Computed values

Crystal, Space group, System, Functional, Remark, Result
Sr₂Bi₂O₅, Pnma, "neutral vacant Bi site, 4c site (0.31, 0.25, 0.37), under Bi-rich conditions", r2SCAN, -, formation energy 4.61 eV
SrMgF₄(001) surface, Cmcm, "terminated by half a layer of F, with SrMgF beneath, from the bulk band edges", r2SCAN, -, electron affinity 1.12 eV
Ca₂Ir₂In(011) surface, Immm, "terminated by half a layer of In, with CaIr beneath", r2SCAN, -, outer atoms move out from slab middle (In) -0.06 Å
Ba2Ag2NiO2Se2, I4/mmm, "(103) surface, ending in NiO over BaAg, from the bulk band edges", r2SCAN, -, ionization potential 4.46 eV
X1-Y₂SiO₅, -, "Y-site Mg, Wyckoff site 4e at 0.03, 0.13, 0.23, growth conditions giving the lowest defect formation energy", r2SCAN with HSE06 band edges, further charges may be stable, formation energy with Fermi level at valence band top (charge +2) 0.63 eV; formation energy with Fermi level at valence band top (charge +1) 1.45 eV; formation energy with Fermi level at valence band top (charge 0) 2.09 eV; formation energy with Fermi level at valence band top (charge -1) 3.33 eV
BaWO4, P21/c, "K on Ba's site, site 4e at 0.5 0.56 0.85", r2SCAN with HSE06 band edges, -, unpaired electrons (charge +1) 0.00; unpaired electrons (charge 0) 1; unpaired electrons (charge -1) 0.00
zinc-blende BeS, F-43m, -, r2SCAN, -, nearest neighbours (Be–S) 2.11 Å
CaF₂, Fm-3m, defect pair of a vacant F site and F-site O, r2SCAN, -, binding energy (positive if they attract) (O_F(0) + v_F(+1) → O_F–v_F(+1)) 0.17 eV; binding energy (positive if they attract) (O_F(-1) + v_F(+1) → O_F–v_F(0)) 0.68 eV; binding energy (positive if they attract) (O_F(-1) + v_F(0) → O_F–v_F(-1)) 0.06 eV; binding energy (positive if they attract) (O_F(-1) + v_F(-1) → O_F–v_F(-2)) -0.58 eV
As₂Se₃(201) surface, P2₁/m, "terminated by half a layer of As₁₆Se₁₈, with 3 Se beneath, from the bulk band edges", r2SCAN+rVV10, -, ionization potential 5.17 eV
BaSrZn₂O₂Se₂, P3m1, "Se-site N, Wyckoff position 1b at (1/3, 2/3, 0.21)", r2SCAN with HSE06 band edges, -, emission width at 300 K (electron capture at charge 0) 0.51 eV
zincite (ZnO), -, defect pair of Zn-site Na and Zn-site Al, r2SCAN, -, "lowest energy found relative to the nearest pair (charge 0, 4.56 Å apart) 0.23 eV"
1T-SiTe₂, -, "Si–Te exchange defect, charge: 0", r2SCAN+rVV10, "ends as another defect, in which an exchanged atom lies far from the site that it was given", energy to exchange two nearby atoms 1.63 eV